Calculated properties

crystal	method	remark	result
Li3N(11-20)/RuSb2(010) stack	r2SCAN+rVV10	-	work of interfacial separation 1.19 J/m²; shortest distance across the interface 2.09 Å; interfacial dipole -3.34 eV
Cu(110)/MgV2O6(10-1) stack, coincidence cell 4	r2SCAN+rVV10	this method failed a lab check: work of separation	work of interfacial separation 1.06 J/m²
cubic CuI(110)/MoSe2(0001) stack	r2SCAN+rVV10	-	work of interfacial separation 0.209 J/m²; shortest distance across the interface 3.73 Å; interfacial dipole -0.154 eV
Bi4Se3(0001)/K3As(0001) stack	r2SCAN+rVV10	this method failed a lab check: work of separation	work of interfacial separation 0.630 J/m²
V(100)/TiC(100) stack	r2SCAN+rVV10	-	work of interfacial separation 4.90 J/m²; shortest distance across the interface 1.98 Å; work function difference (V minus TiC) -0.748 eV
GaP(110)/SnO2(110) stack	r2SCAN+rVV10	-	work of interfacial separation 1.51 J/m²; shortest distance across the interface 1.67 Å; interfacial dipole -0.862 eV
Pm-3m FeRh(100) on I4/mmm Ca4P2O(001)	r2SCAN+rVV10	this method failed a lab check: work of separation	work of interfacial separation 1.90 J/m²
CuGaTe2(110)/tetragonal BaTiO3(100) stack	r2SCAN+rVV10	-	work of interfacial separation 0.475 J/m²; shortest distance across the interface 1.86 Å; interfacial dipole 0.0592 eV
Au(111)/Nb2O5(100) (B-type pentoxide structure)	r2SCAN+rVV10	this method failed a lab check: a work of adhesion's change between two substrates	work of separation (WoS) 0.590 J/m²; metal–substrate work of adhesion Wa (not exceeding 2σ_metal) 0.586 J/m²; angle of contact 121 °
Fd-3m Ge(110) on Pnma SrHfO3(010), fit 4	r2SCAN+rVV10	-	work of interfacial separation 0.899 J/m²; shortest distance across the interface 1.92 Å; interfacial dipole 1.50 eV
hexagonal MoS2(0001)/CsF(100) stack	r2SCAN+rVV10	-	work of interfacial separation 0.219 J/m²; shortest distance across the interface 3.66 Å; interfacial dipole 0.0646 eV
Fm-3m Ag(110) on Fdd2 Ag2O3(010)	r2SCAN+rVV10	this method failed a lab check: work of separation	work of interfacial separation 2.51 J/m²
Ti5Se4(110)/Ni3Se2(10-11) stack	r2SCAN+rVV10	-	work of interfacial separation 0.965 J/m²; shortest distance across the interface 2.42 Å; work function difference (Ti5Se4 minus Ni3Se2) -1.05 eV
Fm-3m SnF3(100) on F-43m GaSb(100)	r2SCAN+rVV10	-	work of interfacial separation 0.409 J/m²; shortest distance across the interface 2.13 Å; interfacial dipole 0.157 eV
ScAlN2(100) [wurtzite (11-20)]/ZnAs(010) stack, coincidence cell 2	r2SCAN+rVV10	-	work of interfacial separation 1.24 J/m²; shortest distance across the interface 1.92 Å; interfacial dipole -1.98 eV
CaS(100)/Sb2AsS2(20-1) stack	r2SCAN+rVV10	-	work of interfacial separation 0.398 J/m²; shortest distance across the interface 3.11 Å; interfacial dipole -0.473 eV
Nb21S8(100)/ZrN(100) stack	r2SCAN+rVV10	-	work of interfacial separation 2.91 J/m²; shortest distance across the interface 2.23 Å; work function difference (Nb21S8 minus ZrN) 1.80 eV
NdMg2(100)/TiN(100) stack	r2SCAN+rVV10	-	work of interfacial separation 1.71 J/m²; shortest distance across the interface 2.11 Å; work function difference (NdMg2 minus TiN) 0.818 eV
ZnSe(110)/CaNb2O6(100) stack	r2SCAN+rVV10	-	work of interfacial separation 0.743 J/m²; shortest distance across the interface 1.94 Å; interfacial dipole 3.37 eV
Bi2O2Te(103)/Ca2AsI(0001) stack	r2SCAN+rVV10	-	work of interfacial separation 0.204 J/m²; shortest distance across the interface 3.32 Å; interfacial dipole 0.300 eV
WTe2(001)/PaN(111) stack	r2SCAN+rVV10	-	work of interfacial separation 2.04 J/m²; shortest distance across the interface 3.08 Å; work function difference (WTe2 minus PaN) 1.35 eV
P63/mmc AgAlO2(10-10) on Fm-3m NiO(100)	r2SCAN+rVV10	-	work of interfacial separation 0.874 J/m²; shortest distance across the interface 2.26 Å; interfacial dipole -0.526 eV
Ta5Ge3(110)/GaF3(01-12) stack	r2SCAN+rVV10	this method failed a lab check: work of separation	work of interfacial separation 1.69 J/m²
DyNiSb(100)/NdOBr(001) stack	r2SCAN+rVV10	-	work of interfacial separation 0.441 J/m²; shortest distance across the interface 2.45 Å; interfacial dipole 0.369 eV
ThN(100)/NiSi(001) stack	r2SCAN+rVV10	-	work of interfacial separation 2.73 J/m²; shortest distance across the interface 1.89 Å; work function difference (ThN minus NiSi) -2.00 eV
PdCoO2(0001)/Si(111) stack	r2SCAN+rVV10	this method failed a lab check: work of separation	work of interfacial separation 4.42 J/m²
Fe2O3(10-11)/YN(100) stack	r2SCAN+rVV10	-	work of interfacial separation 1.66 J/m²; shortest distance across the interface 1.94 Å; interfacial dipole 1.79 eV
rhombohedral MoS2(0001)/ZnPdF6(01-12) stack	r2SCAN+rVV10	-	work of interfacial separation 0.293 J/m²; shortest distance across the interface 2.74 Å; interfacial dipole -1.99 eV
TiGe2(010)/CaI2(0001) stack	r2SCAN+rVV10	this method failed a lab check: work of separation	work of interfacial separation 0.199 J/m²
LaPd3(111)/Sr3P2O8(0001) stack	r2SCAN+rVV10	this method failed a lab check: work of separation	work of interfacial separation 0.772 J/m²
P-6m2 GaSe(0001) on P-3m1 BaMg2Bi2(0001)	r2SCAN+rVV10	-	work of interfacial separation 0.272 J/m²; shortest distance across the interface 3.09 Å; interfacial dipole -0.194 eV
Y6WO12(10-11)/AlF3(0001) stack	r2SCAN+rVV10	-	work of interfacial separation 2.35 J/m²; shortest distance across the interface 1.75 Å; interfacial dipole -3.72 eV